Calculated properties

Compound; Space group; System; Functional; Result
ScTaMo4; F-43m, cubic; -; DFT-PBEsol; electronic DOS in a window of about ±0.2 eV centered on the Fermi energy 0.509 states/eV per atom
YTaBr7Cl; P1, triclinic; +2.4% biaxial strain in the (100) plane; PBE+D3(BJ); volume 33.1 Å³/atom